DFT results

With r2SCAN+D4, we obtain for cesium tin(IV) iodide double perovskite (remark: without LO-TO splitting) a maximum zone-center phonon frequency (no LO-TO splitting) of 160 cm⁻¹.